* AgPd6Fe2, (001) thin film, thickness ≈ 8 Å, indices referred to the ordered cell, Ni substituted for the outermost Fe: HSE12s work function 4.42 eV
* Sr2RuGa3 (space group P63/mmc), (10-10) surface, 5.0 Å film: hybrid DFT (HSE06) density of states within about 0.2 eV of the Fermi level 0.532 states/eV per atom
* Al4CuCo3 (space group P4/mmm, no. 123), neutral Co vacancy (site 2 of 2), 32-site supercell, all Δμ = 0 relative to the elemental phases: PET-OMat-S (machine-learned potential) defect formation energy 1.27 eV
* B4CO4 (space group I-4, no. 82), (110) surface plane, 16.1-Å-thick slab: DFT (r2SCAN) surface energy 1.22 J/m²
* Al3GaSb2As2 (space group Amm2, no. 38): hybrid DFT (HSE06) density 4.346 g/cm³, mean distance to the nearest neighbour 2.534 Å, lattice constant a 4.189 Å, lattice constant b 8.375 Å, lattice constant c 11.85 Å, mean distance from Sb to its 4 nearest neighbours 2.629 Å
* RhRuNbSc (space group F-43m, no. 216), (110) surface plane, 8.9-Å-thick slab: r2SCAN+D3(BJ)-ATM density of states within about 0.2 eV of the Fermi level 0.584 states/eV per atom
* NpSeO5, N atom occupying an O lattice site (site 3 of 3) in a sheet, 5% N doping: DFT (r2SCAN) (remark: doubtful: the cell isn't fully relaxed) net spin moment of the cell 3 μB, largest spin moment on one atom 1.143 μB
* SnNiRh2 (space group Fm-3m, no. 225), Fe atom occupying a Ni lattice site, 1 in every 8 substituted: DFT-PBEsol density of states within about 0.4 eV of the Fermi level 1.209 states/eV per atom, spin polarisation near the Fermi level -44.20 %, net spin moment of the cell 10.03 μB, largest spin moment on one atom 3.263 μB
* HfMg2O4 (space group C2/m, no. 12), (010) surface plane, 8.2-Å-thick slab: hybrid DFT (HSE06) computed band gap 3.19 eV
* Ta3ZrC4 (space group I4/mmm, no. 139), neutral antisite Zr on the Ta sublattice (site 2 of 2), 40-atom simulation cell: OFR2 density of states within about 0.4 eV of the Fermi level 0.290 states/eV per atom
* GaAu2Mg (space group P63/mmc, no. 194), (10-10) surface plane, 7.6-Å-thick slab: DFT (r2SCAN) mean distance to the nearest neighbour 2.645 Å, distance between the film's outermost nuclei 6.066 Å, shortest distance between two atoms 2.560 Å
* Ga2CoZr (space group Cmcm, no. 63), neutral antisite Ga on the Co sublattice, 32-atom simulation cell: hybrid DFT (HSE06) density of states within about 0.4 eV of the Fermi level 0.244 states/eV per atom
* ZnCu4La5 (space group P4/mmm, no. 123), (110) surface plane, 5.1-Å-thick slab: r2SCAN+D4 (remark: doubtful: it includes the strain energy of another functional's geometry) surface energy 0.91 J/m²
* RuMgBa2O6 (space group Fm-3m, no. 225), Mn atom occupying a Ru lattice site, 1 in every 4 substituted: HISS (remark: not the ground state) net spin moment of the cell 7 μB, largest spin moment on one atom 2.855 μB
* Ag2Au10Ca (space group P-1, no. 2), neutral Ag self-interstitial, 26-atom simulation cell: hybrid DFT (HSE06) density of states within about 0.4 eV of the Fermi level 0.231 states/eV per atom
* Si2GeSn (space group P2/m): HISS+SOC computed band gap 0.33 eV